Relaxed structures from a DFT study of Ga on As's site next to Si on As's site in GaAs (F-43m)

They can include metastable forms and reference structures, such as a clean host or a free molecule. Learned potentials proposed many of the starting structures, and made any amorphous part.

A periodic cell (As126Ga129Si, charge -1), relaxed in DD-r2SCAN (8.6% exact exchange):
256
Lattice="-11.3151 11.3151 11.3151 11.3151 -11.3151 11.3151 11.3151 11.3151 -11.3151" pbc="T T T"
Ga 11.316 8.504 -8.495
As 12.73 7.086 -7.076
As 9.86 9.869 -7.068
Ga 11.318 5.669 -5.663
Ga 8.461 8.466 -5.661
Ga 5.649 11.308 -5.65
Ga 8.453 14.127 -5.624
As 12.732 4.25 -4.247
As 4.236 7.064 -4.235
As 9.9 7.077 -4.246
As 7.065 9.895 -4.238
As 4.237 12.726 -4.238
As 9.86 12.725 -4.212
As 7.052 15.565 -4.231
Ga 11.323 8.516 -2.859
Ga 5.666 2.833 -2.829
Ga 11.318 2.834 -2.833
Ga 16.97 2.832 -2.831
Ga 2.833 5.647 -2.808
Ga 8.489 5.662 -2.83
Ga 14.146 5.671 -2.837
Ga 5.653 8.483 -2.825
Ga 2.827 11.308 -2.822
Ga 8.461 11.318 -2.808
Ga 5.646 14.143 -2.819
As 12.728 1.418 -1.415
As 4.251 4.227 -1.413
As 9.905 4.247 -1.417
As 15.557 4.249 -1.417
As 1.405 7.034 -1.376
As 7.072 7.071 -1.413
As 12.728 7.087 -1.43
As 4.236 9.893 -1.407
As 9.9 9.903 -1.419
As 1.413 12.725 -1.41
As 7.052 12.73 -1.397
As 4.236 15.559 -1.409
Ga 11.314 0.002 0.001
Ga 2.829 2.828 0.031
Ga 8.488 2.834 -0.001
Ga 14.142 2.833 -0.002
Ga 19.793 2.821 -0.011
Ga 5.652 5.656 0.002
Ga 11.317 5.668 -0.01
Ga 2.833 8.465 0.01
Ga 8.489 8.488 -0.005
Ga 0.002 11.306 0.006
Ga 5.645 11.312 0.011
Ga 2.825 14.143 0.005
Ga 0.001 16.973 0.002
Ga 2.83 19.782 -0.023
Ga 0.032 5.57 0.087
As 12.726 -1.409 1.422
As 4.303 1.394 1.361
As 9.9 1.415 1.415
As 15.553 1.416 1.414
As 21.192 1.365 1.421
As 7.074 4.244 1.414
As 12.727 4.247 1.41
As 18.39 4.238 1.42
As -1.409 7.057 1.419
As 4.251 7.07 1.43
As 9.905 7.075 1.411
As 1.415 9.89 1.418
As 7.078 9.905 1.413
As -1.41 12.726 1.418
As 4.236 12.729 1.423
As 1.416 15.562 1.418
As -1.414 18.388 1.415
As 1.435 21.188 1.38
Si 1.506 4.198 1.459
Ga -0.162 3.022 2.636
Ga 5.663 -2.826 2.833
Ga 11.314 -2.831 2.834
Ga 2.817 0.049 2.754
Ga 8.484 0 2.833
Ga 14.141 0.001 2.834
Ga 19.768 -0.034 2.845
Ga 5.645 2.83 2.827
Ga 11.313 2.829 2.829
Ga 16.967 2.827 2.83
Ga 2.829 5.626 2.829
Ga -2.837 5.668 2.837
Ga 8.488 5.659 2.824
Ga 14.142 5.66 2.824
Ga 0.005 8.471 2.839
Ga 5.666 8.487 2.825
Ga 11.318 8.491 2.823
Ga -2.829 11.312 2.829
Ga 2.826 11.308 2.832
Ga 8.49 11.32 2.825
Ga 0.003 14.145 2.83
Ga 5.656 14.146 2.831
Ga 2.829 16.983 2.83
As 7.079 -4.247 4.245
As 12.728 -4.248 4.247
As 4.239 -1.397 4.206
As 9.9 -1.418 4.248
As 15.552 -1.419 4.246
As 7.071 1.416 4.241
As 12.725 1.41 4.247
As 18.372 1.409 4.248
As 9.9 4.243 4.243
As 15.553 4.243 4.241
As 1.433 7.073 4.249
As 7.1 7.095 4.242
As 12.728 7.072 4.239
As -1.413 9.898 4.241
As 4.247 9.898 4.244
As 9.912 9.912 4.24
As -4.242 12.73 4.241
As 1.418 12.73 4.242
As 7.073 12.731 4.243
As -1.411 15.562 4.241
As 4.243 15.563 4.244
Ga 1.575 1.324 4.333
As -1.438 4.237 4.293
As 4.303 4.297 4.263
As -4.252 7.076 4.251
Ga 2.823 -2.788 5.64
Ga 5.637 0.009 5.648
Ga -0.083 0.094 5.564
Ga 2.817 2.904 5.608
Ga 11.317 -5.664 5.666
Ga 5.654 -5.648 5.659
Ga 8.485 -2.83 5.666
Ga 14.142 -2.836 5.665
Ga 11.314 -0.01 5.668
Ga 8.484 2.825 5.657
Ga 14.141 2.823 5.656
Ga 0.025 5.668 5.672
Ga 5.7 5.682 5.662
Ga 11.314 5.657 5.655
Ga 16.962 5.659 5.661
Ga -2.827 8.489 5.66
Ga 2.832 8.486 5.664
Ga 8.503 8.5 5.655
Ga 14.14 8.486 5.655
Ga -5.657 11.318 5.658
Ga 0.005 11.313 5.652
Ga 5.658 11.314 5.655
Ga -2.825 14.147 5.653
Ga 2.83 14.148 5.656
As 1.38 -1.359 7.016
As 7.069 -7.068 7.073
As 12.73 -7.076 7.082
As 4.234 -4.223 7.06
As 9.901 -4.249 7.081
As 7.064 -1.408 7.066
As 12.726 -1.429 7.087
As 9.9 1.409 7.075
As 4.239 1.451 7.055
As 7.087 4.246 7.081
As 12.726 4.235 7.066
As 1.435 4.277 7.099
As -1.417 7.073 7.072
As 4.254 7.075 7.076
As 9.904 7.074 7.072
As 15.553 7.073 7.071
As -4.241 9.902 7.07
As 1.416 9.903 7.073
As 7.074 9.903 7.07
As -7.068 12.729 7.074
As -1.403 12.733 7.061
As 4.243 12.73 7.071
As -4.237 15.559 7.067
Ga 2.823 0.017 8.445
Ga 11.32 -8.496 8.501
Ga 8.489 -5.667 8.497
Ga 11.321 -2.855 8.512
Ga 5.656 -2.825 8.482
Ga 8.485 -0.008 8.488
Ga 0.001 2.837 8.468
Ga 5.663 2.825 8.483
Ga 11.314 2.823 8.489
Ga 14.14 5.647 8.477
Ga -2.829 5.658 8.489
Ga 2.83 5.681 8.505
Ga 8.495 5.656 8.491
Ga -5.656 8.486 8.484
Ga 0.001 8.487 8.487
Ga 5.659 8.489 8.487
Ga 11.316 8.485 8.486
Ga -8.483 11.309 8.487
Ga -2.812 11.317 8.473
Ga 2.825 11.318 8.486
Ga 8.488 11.313 8.483
As 9.906 -7.077 9.915
As 7.072 -4.243 9.901
As 4.234 -1.403 9.881
As 9.901 -1.424 9.906
As 1.414 1.418 9.887
As 7.079 1.413 9.904
As -1.414 4.242 9.899
As 4.248 4.245 9.899
As 9.906 4.24 9.906
As -4.242 7.072 9.901
As 1.414 7.088 9.917
As 7.073 7.071 9.901
As 12.729 7.056 9.885
As -7.061 9.896 9.897
As -1.411 9.901 9.899
As 4.238 9.901 9.9
As 9.898 9.9 9.899
As -9.882 12.724 9.899
As -4.215 12.731 9.878
As 7.063 12.721 9.896
Ga 5.66 -5.658 11.316
Ga 2.831 -2.821 11.302
Ga 8.489 -2.839 11.324
Ga 0.003 0.005 11.303
Ga 5.654 -0.002 11.306
Ga -2.83 2.83 11.314
Ga 2.829 2.827 11.305
Ga 8.49 2.825 11.319
Ga -5.657 5.658 11.318
Ga 0.001 5.656 11.314
Ga 5.658 5.655 11.315
Ga -2.82 8.481 11.316
Ga 2.825 8.495 11.325
Ga 8.486 8.483 11.314
Ga -11.29 11.301 11.305
Ga -5.615 11.311 11.291
Ga 5.647 11.312 11.314
As 4.242 -4.24 12.724
As 1.417 -1.411 12.722
As 7.069 -1.415 12.726
As -1.411 1.417 12.725
As 4.243 1.414 12.724
As -4.242 4.243 12.732
As 1.416 4.239 12.726
As 7.073 4.241 12.73
As -7.067 7.073 12.727
As -1.409 7.066 12.732
As 4.236 7.067 12.729
As -4.228 9.891 12.726
As 7.052 9.889 12.722
Ga 5.654 -2.826 14.14
Ga 2.83 0.001 14.14
Ga 0.003 2.827 14.142
Ga 5.656 2.827 14.142
Ga -2.825 5.654 14.147
Ga 2.825 5.652 14.144
Ga 8.485 5.658 14.142
Ga 5.646 8.476 14.145
As 4.243 -1.413 15.558
As 1.418 1.415 15.558
As -1.41 4.24 15.561
As 4.236 4.235 15.559
As 7.052 7.054 15.557
Ga 0.005 0.005 16.974
Ga -2.829 2.829 16.975
Ga 2.826 2.826 16.98
Ga 5.645 5.647 16.976
As 1.416 -1.416 18.385
As -1.413 1.417 18.389

A periodic cell (As126Ga129Si, charge +1, net moment 2 μB), relaxed in r2SCAN:
256
Lattice="-11.3357 11.3357 11.3357 11.3357 -11.3357 11.3357 11.3357 11.3357 -11.3357" pbc="T T T"
Ga 11.335 8.503 -8.501
Ga 8.503 11.336 -8.502
As 7.089 7.09 -7.087
As 12.751 7.086 -7.081
As 9.92 9.921 -7.083
As 7.085 12.752 -7.084
Ga 5.675 5.679 -5.664
Ga 11.334 5.668 -5.668
Ga 8.504 8.503 -5.666
Ga 14.163 8.505 -5.663
As 12.752 4.249 -4.251
As 7.085 4.252 -4.253
As 4.252 7.089 -4.25
As 9.919 7.085 -4.251
As 7.082 9.92 -4.256
As 4.252 12.747 -4.25
As 15.578 7.088 -4.243
As 12.749 9.92 -4.244
Ga 5.673 2.839 -2.83
Ga 2.838 5.681 -2.825
Ga 8.502 5.669 -2.837
Ga 14.166 5.665 -2.832
Ga 5.67 8.505 -2.835
Ga 11.327 8.505 -2.828
Ga 8.498 11.337 -2.842
Ga 5.663 14.175 -2.84
As 1.416 1.42 -1.414
As 9.91 4.24 -1.422
As 4.25 4.253 -1.416
As 15.584 4.251 -1.415
As 1.414 7.09 -1.413
As 7.085 7.083 -1.419
As 12.746 7.086 -1.41
As 4.246 9.916 -1.421
As 9.915 9.937 -1.424
As 1.416 12.748 -1.412
As 7.084 12.759 -1.423
As 4.25 15.588 -1.417
As 1.418 18.419 -1.416
Ga 0 0.003 0.003
Ga 5.67 0.001 0.004
Ga 2.836 2.839 0.005
Ga 8.501 2.823 -0.001
Ga 14.172 2.828 -0.003
Ga 11.34 5.648 -0.018
Ga 0.001 5.673 0.004
Ga 5.669 5.669 0
Ga 17.001 5.665 0.003
Ga 2.832 8.506 0.003
Ga 8.508 8.512 -0.017
Ga -0.005 11.335 0.003
Ga 5.654 11.351 -0.017
Ga 2.828 14.175 -0.003
Ga -0.002 17.005 0.001
Ga 14.094 8.502 0.075
As 1.414 -1.415 1.418
As 7.083 -1.418 1.419
As 18.422 -1.415 1.416
As -1.417 1.419 1.418
As 4.245 1.412 1.417
As 9.918 1.41 1.416
As 15.588 1.414 1.414
As 7.074 4.233 1.41
As 12.749 4.247 1.42
As 18.42 4.249 1.417
As 1.415 4.252 1.418
As 4.249 7.084 1.415
As 9.891 7.064 1.418
As 15.579 7.086 1.423
As 1.415 9.92 1.419
As 7.076 9.919 1.399
As -1.419 12.752 1.42
As 4.248 12.756 1.417
As 1.415 15.588 1.419
As -1.415 18.423 1.418
Ga 11.464 8.394 2.704
Ga 5.663 -2.829 2.837
Ga 11.335 -2.833 2.834
Ga 17.005 -2.832 2.834
Ga 2.83 -0.001 2.838
Ga 8.5 -0.003 2.836
Ga 14.171 -0.004 2.831
Ga -0.001 2.835 2.837
Ga 5.662 2.823 2.837
Ga 11.336 2.822 2.833
Ga 17.007 2.828 2.829
Ga 8.489 5.632 2.835
Ga 14.187 5.648 2.829
Ga -2.835 5.668 2.835
Ga 2.832 5.669 2.835
Ga -0.002 8.503 2.834
Ga 5.663 8.507 2.828
Ga 2.83 11.338 2.834
Ga 8.485 11.393 2.755
Ga -0.004 14.171 2.834
Ga 5.658 14.187 2.821
Ga -2.831 17.007 2.835
Ga 2.829 17.008 2.832
As 15.586 -1.417 4.249
As 4.243 4.241 4.248
As -4.251 7.085 4.249
As 1.416 7.087 4.249
As 7.07 7.06 4.234
As -1.419 9.921 4.249
As 4.25 9.92 4.248
Ga 9.927 9.994 4.242
As 7.088 12.762 4.245
As 7.079 -4.245 4.255
As 12.753 -4.246 4.251
As 4.246 -1.417 4.255
As 9.913 -1.419 4.256
As 1.414 1.416 4.252
As 7.079 1.409 4.254
As 12.753 1.41 4.25
As 9.916 4.234 4.252
As 15.591 4.24 4.259
As -1.418 4.253 4.25
As 12.751 7.064 4.278
As -4.251 12.757 4.252
As 1.415 12.754 4.251
As -1.417 15.588 4.251
As 4.248 15.593 4.256
Ga 8.52 8.421 5.649
Ga 5.665 -5.662 5.672
Ga 11.333 -5.656 5.67
Ga 8.49 -2.831 5.678
Ga 14.17 -2.831 5.668
Ga -0.001 0 5.674
Ga 5.66 -0.003 5.675
Ga 11.333 -0.003 5.669
Ga 17.002 -0.002 5.664
Ga -2.833 2.835 5.666
Ga 2.827 2.828 5.676
Ga 8.498 2.82 5.671
Ga 14.17 2.823 5.668
Ga 5.652 5.647 5.679
Ga 11.334 5.632 5.68
Ga -5.665 5.669 5.667
Ga -0.002 5.671 5.665
Ga -2.836 8.503 5.665
Ga 2.831 8.504 5.664
Ga -5.66 11.337 5.671
Ga -0.001 11.336 5.666
Ga 5.675 11.333 5.656
Ga -2.833 14.171 5.666
Ga 2.835 14.167 5.666
As 7.121 9.913 7.048
As 7.083 -7.081 7.086
As 12.753 -7.067 7.091
As 9.914 -4.245 7.09
As 7.067 -1.418 7.102
As 12.75 -1.418 7.086
As -1.418 1.421 7.084
As 4.245 1.412 7.092
As 9.915 1.409 7.089
As 7.083 4.243 7.086
As 12.759 4.233 7.095
As -4.25 4.252 7.083
As 1.416 4.257 7.08
As -7.084 7.083 7.084
As -1.416 7.09 7.08
As 4.251 7.086 7.08
As 9.935 7.06 7.099
As -4.247 9.92 7.087
As 1.417 9.92 7.082
As -7.079 12.759 7.085
As -1.418 12.752 7.083
As 4.258 12.75 7.08
Ga 11.348 -8.485 8.511
Ga 8.497 -5.662 8.504
Ga 5.642 -2.833 8.527
Ga 11.332 -2.829 8.506
Ga 2.822 0.002 8.52
Ga 8.494 -0.003 8.509
Ga 14.165 0.001 8.499
Ga 0 2.84 8.499
Ga 5.66 2.826 8.509
Ga 11.332 2.823 8.507
Ga 8.49 5.648 8.517
Ga -2.839 5.678 8.494
Ga 2.832 5.666 8.505
Ga 14.169 5.669 8.5
Ga -5.668 8.505 8.498
Ga -0.001 8.504 8.499
Ga 5.68 8.491 8.489
Ga 11.341 8.507 8.505
Ga -2.83 11.333 8.502
Ga 2.838 11.334 8.496
Ga 8.513 11.333 8.494
Ga -8.485 11.351 8.515
Ga 0.004 14.164 8.497
Ga 5.669 14.169 8.5
As 9.913 -7.079 9.921
As 7.076 -4.247 9.926
As 9.914 -1.417 9.923
As 1.402 1.427 9.918
As 7.077 1.412 9.924
As 9.921 4.241 9.926
As -1.414 4.268 9.907
As 4.249 4.252 9.92
As -4.252 7.089 9.917
As 1.418 7.089 9.915
As 7.089 7.086 9.918
As -7.081 9.916 9.923
As -1.415 9.918 9.918
As 4.263 9.92 9.906
As 9.921 9.92 9.919
As -4.252 12.747 9.917
As 1.419 12.749 9.916
As 7.088 12.75 9.911
As 4.209 -1.424 9.96
Ga 8.503 -8.504 11.334
Ga 8.496 -2.83 11.341
Ga 5.649 0.002 11.347
Ga 2.831 2.826 11.338
Ga 8.493 2.828 11.341
Ga -2.854 2.869 11.314
Ga -5.678 5.681 11.331
Ga 0 5.674 11.336
Ga 5.664 5.666 11.338
Ga -8.506 8.506 11.337
Ga -2.835 8.505 11.335
Ga 2.84 8.499 11.329
Ga 8.504 8.504 11.338
Ga 0.002 11.331 11.333
Ga 5.673 11.334 11.331
Ga 0.018 -0.02 11.355
As -1.412 1.46 12.712
As 1.42 4.259 12.748
As 1.421 9.918 12.748
As 9.915 -4.249 12.754
As 7.077 -1.416 12.755
Si 1.379 -1.344 12.79
As 4.251 1.427 12.767
As -4.258 4.268 12.752
As 7.089 4.257 12.753
As -7.09 7.09 12.755
As -1.418 7.09 12.752
As 4.254 7.089 12.751
Ga 5.661 -2.831 14.178
Ga 2.814 -0.019 14.151
Ga 8.495 0 14.17
Ga 0 2.847 14.169
Ga 5.67 2.84 14.169
Ga -2.837 5.679 14.171
Ga 2.833 5.673 14.169
As 4.257 -1.399 15.589
As 1.457 1.46 15.581
As -1.416 4.264 15.585
As 4.262 4.268 15.583
Ga 2.851 -2.823 16.997
Ga 0.078 0.057 17.019
Ga -2.829 2.847 16.998
Ga 2.855 2.869 17.023
As 1.434 -1.416 18.429
As -1.412 1.426 18.417

A periodic cell (As126Ga129Si, net moment 1 μB), relaxed in r2SCAN:
256
Lattice="-11.3357 11.3357 11.3357 11.3357 -11.3357 11.3357 11.3357 11.3357 -11.3357" pbc="T T T"
Ga 11.336 8.506 -8.506
Ga 8.503 11.336 -8.505
As 7.098 7.1 -7.088
As 12.751 7.088 -7.084
As 9.921 9.922 -7.085
As 7.087 12.751 -7.082
Ga 5.69 5.688 -5.667
Ga 11.332 5.671 -5.67
Ga 8.507 8.51 -5.666
Ga 5.667 11.336 -5.666
Ga 11.333 11.333 -5.661
Ga 8.506 14.162 -5.659
As 4.254 7.088 -4.251
As 9.92 7.087 -4.252
As 7.092 4.258 -4.248
As 12.745 4.257 -4.247
As 7.085 9.922 -4.247
As 9.919 12.748 -4.239
As 4.248 12.755 -4.249
As 7.089 15.577 -4.239
Ga 5.684 2.839 -2.824
Ga 11.334 2.835 -2.831
Ga 2.837 5.673 -2.832
Ga 8.504 5.674 -2.831
Ga 14.171 5.668 -2.833
Ga 5.668 8.503 -2.835
Ga 11.336 8.501 -2.834
Ga 8.504 11.327 -2.82
Ga 5.668 14.163 -2.824
As 1.423 1.418 -1.42
As 7.093 1.416 -1.409
As 12.745 1.42 -1.409
As 4.252 4.251 -1.417
As 9.916 4.252 -1.414
As 15.588 4.251 -1.416
As 7.082 7.087 -1.415
As 12.758 7.089 -1.413
As 4.232 9.911 -1.425
As 9.935 9.916 -1.415
As 7.085 12.745 -1.401
As 4.249 15.586 -1.415
Ga 5.676 0 0.008
Ga 11.333 -0.002 0.007
Ga 2.835 2.833 0
Ga 8.504 2.834 0.006
Ga 14.172 2.834 0.001
Ga 19.841 2.827 -0.009
Ga 5.664 5.668 0
Ga 11.343 5.665 -0.004
Ga 2.815 8.499 -0.004
Ga 8.508 8.508 -0.009
Ga 5.64 11.334 -0.017
Ga 11.317 11.352 0.032
Ga 2.828 14.173 -0.001
Ga 5.667 16.997 0.008
Ga 8.512 14.076 0.099
As 7.089 -1.42 1.422
As 12.75 -1.418 1.422
As 18.423 -1.414 1.412
As 4.251 1.415 1.417
As 9.92 1.418 1.423
As 15.59 1.416 1.416
As 21.254 1.412 1.412
As 1.407 4.243 1.414
As 7.081 4.249 1.416
As 12.755 4.254 1.422
As -1.419 7.083 1.418
As 4.219 7.069 1.405
As 9.916 7.087 1.415
As 1.407 9.92 1.416
As 7.041 9.882 1.415
As 4.243 12.75 1.421
As 1.411 15.593 1.41
As 7.085 15.575 1.428
As 4.246 18.421 1.414
Ga 8.371 11.439 2.707
Ga 5.666 -2.835 2.834
Ga 17.008 -2.828 2.831
Ga 2.832 -0.002 2.834
Ga 8.504 0 2.837
Ga 14.171 -0.001 2.834
Ga -0.005 2.827 2.834
Ga 5.663 2.832 2.835
Ga 11.336 2.837 2.838
Ga 17.008 2.83 2.832
Ga -2.83 5.662 2.836
Ga 2.815 5.656 2.835
Ga 8.493 5.669 2.832
Ga 14.185 5.666 2.829
Ga -0.005 8.5 2.837
Ga 5.617 8.474 2.833
Ga 11.396 8.5 2.77
Ga -2.833 11.339 2.834
Ga 2.821 11.336 2.835
Ga -0.005 14.175 2.829
Ga 5.65 14.181 2.836
Ga -2.83 17.012 2.83
Ga 2.827 17.009 2.829
As 7.085 1.419 4.25
As 4.223 4.23 4.249
As 9.917 4.258 4.249
As 7.019 7.04 4.236
As -1.418 15.591 4.248
As 12.758 -4.252 4.252
As 4.251 -1.417 4.25
As 9.92 -1.419 4.251
As 15.589 -1.415 4.251
As 1.408 1.408 4.251
As 12.755 1.419 4.251
As -1.418 4.244 4.255
As 15.594 4.249 4.257
As -4.244 7.079 4.255
As 1.406 7.079 4.255
As 12.764 7.095 4.252
As -1.42 9.915 4.257
As 4.231 9.916 4.253
Ga 10.008 9.931 4.298
As 7.06 12.746 4.284
As -4.245 12.756 4.252
As 1.407 12.756 4.251
As 4.237 15.592 4.26
Ga 8.402 8.551 5.541
Ga 5.67 -5.668 5.669
Ga 11.339 -5.667 5.672
Ga 2.834 -2.832 5.668
Ga 8.502 -2.837 5.665
Ga 14.171 -2.833 5.666
Ga 5.669 0.001 5.666
Ga 11.335 0.002 5.665
Ga 2.817 2.82 5.675
Ga 8.5 2.839 5.665
Ga 14.166 2.84 5.668
Ga 5.627 5.639 5.672
Ga -5.66 5.665 5.676
Ga -0.004 5.658 5.677
Ga 11.323 5.691 5.661
Ga -2.831 8.49 5.681
Ga 2.819 8.497 5.673
Ga -5.657 11.337 5.673
Ga -0.004 11.335 5.671
Ga 5.632 11.33 5.689
Ga -2.831 14.174 5.669
Ga 2.82 14.173 5.671
As 9.89 7.151 7.017
As 12.766 -7.079 7.086
As 4.252 -4.25 7.085
As 9.919 -4.249 7.084
As 1.42 -1.417 7.088
As 7.089 -1.415 7.08
As 12.75 -1.418 7.081
As 4.254 1.417 7.083
As 9.92 1.422 7.08
As 1.408 4.241 7.096
As 7.081 4.255 7.08
As 12.747 4.265 7.078
As -7.078 7.084 7.087
As -1.419 7.065 7.106
As 4.237 7.081 7.088
As -4.244 9.915 7.091
As 1.407 9.916 7.091
As 7.06 9.918 7.086
As -7.059 12.76 7.096
As -1.419 12.754 7.088
As 4.228 12.76 7.095
As 7.086 15.581 7.08
Ga 11.344 -8.496 8.499
Ga 8.504 -5.671 8.497
Ga 5.678 -2.836 8.496
Ga 11.33 -2.832 8.499
Ga 2.839 0.003 8.504
Ga 8.504 0.003 8.497
Ga 14.16 0.004 8.496
Ga 0 2.821 8.527
Ga 5.667 2.837 8.502
Ga 11.333 2.844 8.495
Ga -2.829 5.636 8.535
Ga 2.825 5.662 8.508
Ga 8.499 5.702 8.466
Ga 14.169 5.672 8.499
Ga -5.66 8.496 8.508
Ga -0.003 8.494 8.511
Ga 5.65 8.5 8.506
Ga 11.331 8.524 8.464
Ga -8.479 11.343 8.509
Ga -2.83 11.333 8.508
Ga 2.821 11.335 8.51
Ga 8.514 11.337 8.473
Ga 5.669 14.168 8.499
As 9.919 -7.085 9.917
As 7.089 -4.253 9.916
As 12.743 -4.252 9.914
As 4.269 -1.413 9.91
As 9.917 -1.414 9.917
As 1.424 1.401 9.926
As 7.091 1.422 9.913
As 12.747 1.423 9.915
As 4.25 4.251 9.92
As 9.916 4.274 9.895
As -4.246 7.074 9.93
As 1.409 7.076 9.928
As 7.084 7.092 9.91
As 12.744 7.098 9.897
As -7.071 9.916 9.926
As -1.417 9.915 9.926
As 4.238 9.92 9.924
As 9.92 9.923 9.905
As 7.09 12.747 9.905
As -1.427 4.201 9.972
Ga 5.68 -5.676 11.333
Ga 11.332 -5.669 11.335
Ga 2.87 -2.845 11.324
Ga 8.504 -2.834 11.334
Ga 5.677 0.005 11.335
Ga 11.33 0.005 11.333
Ga 2.829 2.834 11.339
Ga 8.503 2.849 11.322
Ga 5.669 5.671 11.33
Ga 11.334 5.679 11.321
Ga -8.506 8.504 11.326
Ga -2.829 8.494 11.345
Ga 2.827 8.496 11.341
Ga 8.504 8.509 11.325
Ga 5.671 11.335 11.328
Ga 0.003 5.646 11.35
As 1.466 -1.407 12.723
As 4.266 1.425 12.748
As 9.916 1.426 12.745
As 7.092 4.259 12.747
As 9.92 7.092 12.745
As -9.919 9.919 12.748
As 7.092 -7.092 12.751
As 4.27 -4.256 12.755
As 7.091 -1.417 12.752
Si -1.344 1.357 12.821
As 1.425 4.248 12.771
As -1.416 7.074 12.759
As 4.258 7.09 12.751
Ga 5.679 -2.833 14.176
Ga 2.851 0.017 14.176
Ga -0.007 2.801 14.164
Ga 5.678 2.841 14.167
Ga -2.829 5.655 14.182
Ga 2.844 5.67 14.168
Ga 0 8.495 14.172
As 4.264 -1.412 15.588
As 1.502 1.491 15.598
As -1.397 4.251 15.591
As 4.288 4.281 15.585
As -4.252 7.083 15.585
Ga 0.076 0.054 16.935
Ga 2.845 -2.819 17.011
Ga -2.812 2.835 17.003
Ga 2.895 2.874 17.017
As 1.438 -1.387 18.417
As -1.388 1.418 18.407
Ga 0.002 0 22.662
